According to r2SCAN + SOC, monoclinic AuRbSiS₃ (space group C2/m) has a hole-band spin splitting of 0.00 meV, a valence-band linear Rashba/Dresselhaus spin-splitting coefficient of 0.00 eV Å, an energy separation of the spin-split conduction bands of 0.00 meV and a spin-splitting strength α in the conduction band of 0.00 eV Å.